First-principles data

formula & space group & case & measured & functional & remark & result \\
\hline
scheelite-type strontium chromate(VI) & - & - & SrCrO4 (monoclinic, P21/c): formation enthalpy -1435 kJ/mol & DFT-PBEsol & - & formation enthalpy -2.4 eV atom⁻¹ \\
BaMg$_6$Ag$_2$Au$_2$ & Amm2, #38 & - & - & DFT-HSE06 & - & density of states within about 0.4 eV of the Fermi energy 0.409 states/eV per atom \\
Fe$_2$CoPt$_3$ & - & (010) film, t$_{film}$ ≈ 11 Å, surface ∥ parent {110}_tet, Mn replacing the outermost Fe & - & DFT-r2SCAN & - & magnetic moment 1.7 μB per atom \\
RuCo2CuAl4 & P4/mmm & - & - & BEEF-vdW & - & density of states within about 0.4 eV of the Fermi energy 0.376 states/eV per atom \\
TiAl$_3$N$_4$ & I4/mmm, #139 & neutral vacancy on the aluminum sublattice (site 1 of 2), pure-element reservoirs, 40-atom supercell & - & PET-OMat-S (machine-learned potential) & - & formation energy E$_f$ 0.5 eV \\
VW$_3$(110) surface & Fm-3m, #225 & 4.4 Å thick & - & DFT-PBEsol & doubtful & density of states within about 0.2 eV of the Fermi energy 1.192 states/eV per atom \\
SnGeO$_3$ & P2$_1$/c, #14 & - & - & vdW-DF3-opt2 & - & hole effective mass (harmonic mean over directions) 1.314 m0 \\
IrGeP & Pmn2$_1$, #31 & - & - & PET-OMat-S (machine-learned potential) & - & wavenumber of the lowest-lying optical phonon at the Brillouin zone centre (negative if imaginary) 109.1 1/cm \\
Ir$_3$Zn$_7$ & C2/m, #12 & - & - & MACE-MPA-0 (machine-learned potential) & - & formation enthalpy -0.2 eV atom⁻¹ \\
Sc$_4$RhGa$_3$(110) surface & P4/mmm, #123 & 4.7 Å thick & - & DFT-PBEsol & - & density of states within about 0.2 eV of the Fermi energy 1.065 states/eV per atom \\
LaIr2B2C & I4/mmm & (100) surface, 5.8 Å film & - & DFT-r2SCAN & - & average nearest-neighbor distance 1.930 Å; film thickness (nucleus to nucleus) 3.930 Å; minimum interatomic distance 1.478 Å \\
high-pressure orthorhombic iron tetraphosphide(010) surface & - & 10.1 Å thick & bulk FeP4 (monoclinic, P21/c): band gap 0.32 eV (300 K, thermal gap, twice the resistivity activation energy, resistivity vs temperature) & HISS & - & theoretical electronic band gap 1.6 eV \\